DFT results

monoclinic Mo<sub>4</sub>ZrHfO<sub>16</sub> (space group Pm) / PBEsol / average electron effective mass 0.88 m_0
K3TiCl6 (space group R-3) / PET-OMat-S (machine-learned potential) / Hill-averaged shear modulus G<sub>H</sub> 6.55 GPa / isotropic Young's modulus in the Voigt–Reuss–Hill (VRH) scheme 17.25 GPa / elastic tensor component C<sub>11</sub> 28.04 GPa / elastic tensor component C<sub>12</sub> 13.34 GPa / elastic tensor component C<sub>13</sub> 9.87 GPa / elastic tensor component C<sub>33</sub> 21.06 GPa
tetragonal RuMoV(100) surface (space group P4/nmm), 12.1 Å thick film / SOGGA / electronic DOS in a window of about ±0.2 eV centered on the Fermi energy 0.948 states/eV per atom
ScRuNiSi2 (space group I-4m2), (100) surface, 7.7 Å film / HSE06 / calculated band gap 0.0 eV
PuAl3 (space group Pm-3m), neutral Al interstitial, 32-atom cell, Pu-rich / PET-OMat-S (machine-learned potential) / E<sub>form</sub> 0.0 eV
orthorhombic Ga<sub>2</sub>Zn<sub>3</sub>Ge<sub>3</sub>N<sub>8</sub> (space group Cmm2), Cd<sub>Ga</sub> defect (site 1 of 2), on 1 of 4 sublattice sites / MACE-MPA-0 (machine-learned potential) / ΔE<sub>sub</sub> 2.5 eV
monoclinic NiPd<sub>2</sub>VGe<sub>2</sub>(100) surface (space group P2<sub>1</sub>/m), 12.4 Å thick film / PBEsol / E<sub>vac</sub> − E<sub>F</sub> 4.7 eV
tetragonal AlPd<sub>6</sub>Fe (space group P4/mmm), Vac<sub>Fe</sub>[0] defect, supercell of 32 atoms / r2SCAN+rVV10 / electronic DOS in a window of about ±0.4 eV centered on the Fermi energy 0.765 states/eV per atom / spin polarisation near the Fermi level -15.69 % / total spin magnetic moment of the cell 14.69 μB / maximum local spin moment 3.607 μB
rhombohedral V<sub>2</sub>CS (space group R-3m) / LDA / electronic DOS in a window of about ±0.4 eV centered on the Fermi energy 0.698 states/eV per atom
tetragonal Mo<sub>2</sub>Ti (space group I4/mmm) / r2SCAN / electronic DOS in a window of about ±0.4 eV centered on the Fermi energy 0.859 states/eV per atom
tetragonal IrUSi<sub>3</sub>(100) surface (space group I4mm), 4.1 Å thick film / PBEsol+SOC / magnetization M 0.3 μ_B/atom
monoclinic TaHfSSe<sub>3</sub> (space group Pm), 2D sheet, 1 ML / HSE06+D3(BJ) / calculated band gap 0.0 eV
rhombohedral La<sub>8</sub>As<sub>3</sub>Se<sub>5</sub> (space group R-3m), Vac<sub>La</sub>[0] defect (next to 2 As and 4 Se), supercell of 32 atoms / OFR2 / electronic DOS in a window of about ±0.4 eV centered on the Fermi energy 0.433 states/eV per atom
monoclinic Fe<sub>8</sub>TiY<sub>3</sub> (space group Cm), Ni<sub>Fe</sub> defect (site 2 of 4), on 1 of 24 sublattice sites / PBEsol (remark: doubtful) / electronic DOS in a window of about ±0.4 eV centered on the Fermi energy 0.937 states/eV per atom / spin polarisation near the Fermi level -14.03 % / total spin magnetic moment of the cell 33.93 μB / maximum local spin moment 1.854 μB
orthorhombic Rh<sub>3</sub>RuOs<sub>2</sub>Ba<sub>3</sub>P<sub>6</sub> (space group F222) / PBEsol / electronic DOS in a window of about ±0.4 eV centered on the Fermi energy 0.399 states/eV per atom / Hill-averaged shear modulus G<sub>H</sub> 56.62 GPa / isotropic Young's modulus in the Voigt–Reuss–Hill (VRH) scheme 143.5 GPa / highest Γ-point phonon frequency of the simulation cell 408.6 cm-1 / energy of mixing ΔE<sub>mix</sub> (reference states: BaRuRhP<sub>2</sub> and BaOsRhP<sub>2</sub>, both in space group I-4m2) -1.465 meV/atom / Voigt-Reuss-Hill Poisson ratio ν<sub>VRH</sub> 0.268
HfTaNb$_2$S$_8$, $\mathrm{Se_{S}}$ (next to 2 Nb and 1 Ta) in a sheet, 1 out of 24 / r2SCAN / electronic DOS in a window of about ±0.4 eV centered on the Fermi energy 0.369 states/eV per atom